compound  space group  system  method  remark  result
O interstitial near the amorphous HfO2/amorphous Al2O3 interface  -  in amorphous HfO2, 4.4 Å away from interface 2, relaxed coordination 1 × Hf + 2 × O in charge state +2 and 3 × Hf in charge state -2  r2SCAN  one site in one model; the glass itself may hold the carrier; not converged with the cell's size; the same calculation in HSE06 missed its lab check  trap energy ET − EV for the 0/-2 transition, with respect to the a-HfO2 valence band 0.43 eV
the reaction SiH(CH3)3* → Si(CH3)3* + H* on Mo(110) precovered with 2.9 (CH3)3CN per nm²  -  1.75 nm² cell  harmonic transition-state theory on rev-vdW-DF2  this method missed its lab check on clean surfaces' barriers; the saddle is mainly another motion than the bond's breaking; may be too fast, as any rise to the separated fragments isn't counted  log10 k_fwd (s⁻¹) at 200 °C 5.3; log10 k_fwd (s⁻¹) at 300 °C 6.2; log10 k_fwd (s⁻¹) at 400 °C 6.8
gas-phase dissociation PtMe3(NH2) → PtMe3 + NH2  -  -  PBE0-D3(BJ)//ωB97X-D3(BJ)  not checked against measurements  D_0 2.49 eV
4H-SiC(11-20) with all other surface sites terminated by H  -  reaction F* + H* → HF(g) (recombinative desorption) at two bonded surface atoms (Si-F and C-H), 1.07 nm² supercell  r2SCAN+rVV10  -  TS bond length of the new F-H bond 0.98 angstrom; saddle-point distance R(C···H) of the bond broken in the reaction 1.80 angstrom; saddle-point distance R(Si···F) of the bond broken in the reaction 2.75 angstrom
gaseous MgCp(iPr)⁺  -  doublet, cation of: (cyclopentadienyl)(isopropyl)magnesium  ωB97X-D3(BJ)  -  distance from the Mg centre to the nearest ligand C atom 2.237 angstrom; maximum centre-to-ligand Mg–C distance 2.264 angstrom; C–Mg–Cp(centroid) 175 °
bare Ge(100), with buckled dimers (p(2×2))  -  surface Ge atom (bonded to 3 Ge, and to O of the adsorbate; 0.6 Å below the adsorbate-free surface's top heavy atom) beside intact adsorbed Si(OEt)4, coverage 0.78 per nm²  r2SCAN+rVV10  -  minimum Ge–Ge bond length 2.47 angstrom; Ge-Ge bond length (max) 2.57 angstrom; surface–adsorbate Ge–O bond length 2.11 angstrom
a-HfO2 with 6.7 surface OH sites per nm²  -  gain peak (mostly the O-H stretch of hydrogen-bonded OH bonded to two Hf) in the infrared difference spectrum (after less before, reacting groups only, field normal to the surface, 20 cm-1 line width) of the step O-H* + O-HfCl3* → (O)2HfCl2* + HCl (earlier: HfCl4 binds at O-H and loses Cl as HCl), cell area 1.2 nm²  r2SCAN+rVV10  such values missed their lab check in r2SCAN+rVV10; one small patch, and a learned potential made the glass; the product may have lower forms  harmonic normal-mode frequency 3561 cm⁻¹
porous OSG (SiCOH) with CH3/Si = 2/3 (Si27C18O45H54 cell)  -  reaction Si-CH3 + HBr → Si-Br + CH4 of one molecule with one Si-CH3 bond, scission of a representative 1.84 Å bond, with 3 O and 1 C around the attacked silicon and 3 H and 1 Si around the leaving carbon, whose other bonds lie 110°, 110° and 112° from it  r2SCAN+rVV10  the glass is a bond-switching model  ZPE correction to the energy of the reactant complex (relative to the isolated molecule and pristine glass) 0.05 eV; zero-point energy correction to the transition-state energy relative to the free gas and the empty glass 0.07 eV; ZPE-corrected minus uncorrected reaction energy (relative to the free gas and the empty glass, by-product released to the gas phase) 0.08 eV
Cu_5 cluster on low-cristobalite SiO2(101) with 4.9 single silanol groups per square nanometre  -  most stable configuration found, no reaction with the surface  PBEsol  the same calculation in r2SCAN+rVV10 missed its lab check; may include a change of the surface itself; the intact adatom is only metastable; the flat form isn't level  −E_form per atom of the adsorbed cluster, relative to isolated adatoms (positive = stable) 1.54 eV; single-atom removal energy, referenced to an isolated adatom on the surface 1.83 eV
HfZrO4  Pc  N on O's site next to Sr on Hf's site, polar orthorhombic phase, Hf and Zr in alternate (001) planes, charge -1, on the O site with 2 Hf at 2.12 to 2.24 Å and 2 Zr at 2.15 to 2.26 Å  r2SCAN  such values missed their lab check, which had only other elements; the frozen core may make Hf's shifts 10 to 20% too large  Hf 4f EB(defective) − EB(pristine) in the initial-state picture for an atom 2.6 Å from the defect centre -0.42 eV
molecular N2 interstitial defect in amorphous GaZnO (Ga/Zn = 5/1)  -  at the edge of a void, where it stays intact as N2 at net charge 0, neither N attached to a metal, electron chemical potential at the CBM, N2 gas reservoir  r2SCAN  a learned potential made the glass; not checked against measurements; without dispersion; one site in one model  formation energy at charge 0 1.24 eV
clean Si(001)-2×1, strained by −1.5% in its plane  -  neutral As atom on Si's site, 2.29 nm² supercell  HSE06-D3(BJ)//r2SCAN+rVV10  r2SCAN+rVV10 missed its lab check; a carrier lies partly on the slab's underside; its electronic state is in doubt; may include the trapping of the dopant's carrier  segregation energy from the ninth atomic layer to the top atomic layer (negative if favourable) -1.37 eV; segregation energy L9 → L2, negative if segregation is favoured -0.39 eV; E_seg from layer 9 to layer 3 between dimer rows, negative if favourable -0.09 eV; E(layer 3, under a dimer row) − E(layer 9), negative if favorable -0.34 eV; E_seg from layer 9 to layer 4 between dimer rows, negative if favourable -0.13 eV; surface segregation energy from the 9th to the 4th atomic layer (below a dimer row), negative if favored -0.41 eV
InF3(01-12)  -  reaction In* + F* + CH3SH(g) → In(SCH3)* + HF(g) at a top In atom (originally bonded to 6 F), 1.17 nm² surface cell  HSE06-D3(BJ)//r2SCAN+rVV10  not checked against measurements  reaction energy of the ligand's uptake -0.49 eV
one Cr adatom on freestanding perfect 1H-WSe2 monolayer with the in-plane lattice expanded by 4% biaxially  -  at its most stable site  r2SCAN+rVV10  -  vertical distance from the sheet midplane 0.01 angstrom; q_Bader(Cr) 0.79 e; Hirshfeld spin population of Cr, N↑ − N↓ 1.41 μB; M_tot 2 μB; r_min(Cr–W) 2.39 angstrom; r_min(Cr–Se) 2.51 angstrom
GaN (P63mc) with Mn on 2.78% of the Ga sites (1.2×10²¹ cm⁻³)  -  periodic array of neutral dopants, at the undoped r2SCAN lattice, site symmetry 3m, no spin-orbit coupling  HSE06 on r2SCAN geometries  not checked against measurements  calculated centroid of the second-lowest majority-spin Mn-d-derived gap state relative to E_VBM 0.96 eV; calculated bottom of the second-lowest majority-spin Mn d level in the gap (above the valence band edge) 0.96 eV; calculated top of the second-lowest majority-spin Mn d level in the gap (above the valence band edge) 0.96 eV; occupancy of the second-lowest-lying majority-spin Mn d gap state 100 %; share on Mn of the second-lowest majority-spin Mn d level in the gap 53 %
disilicon dinitride oxide (Si2N2O)  -  PKA on the N sublattice, sinoite, lattice axes ordered c < b < a, site with 3 bonds to Si, 200-atom cell, 0 K, primary knock-on directed roughly 3° off [100], 59° from the nearest bond direction, line passing 1.1 Å from the O atom 2.5 Å ahead, single MD trajectory, recoil energy 18.8 eV  r2SCAN molecular dynamics  -  primary knock-on atom (PKA) kinetic energy Ek at a simulation time of 26.95 fs 3.27 eV; primary knock-on atom (PKA) kinetic energy Ek at a simulation time of 38.87 fs 2.14 eV; primary knock-on atom (PKA) kinetic energy Ek at a simulation time of 59.47 fs 0.85 eV; primary knock-on atom (PKA) kinetic energy Ek at a simulation time of 89.31 fs 0.35 eV; primary knock-on atom (PKA) kinetic energy Ek at a simulation time of 131.42 fs 0.02 eV; primary knock-on atom (PKA) kinetic energy Ek at a simulation time of 194.57 fs 0.04 eV